DFT results

r2SCAN+rVV10 shifted to the HSE06 gap run on K2PbI4 in Cmmm, orthorhombic finished: energy at which direct absorption first reaches 1 per micrometre = 3.89 eV, calculated onset–gap separation (E_onset − E_gap) = 0.21 eV, energy at which direct absorption first reaches 10 per micrometre = 4.29 eV, direct absorption coefficient at 589 nm = 0.00 per μm, limiting efficiency of a 0.5-micrometre-thick solar cell based on the direct absorption spectrum = 0.1 %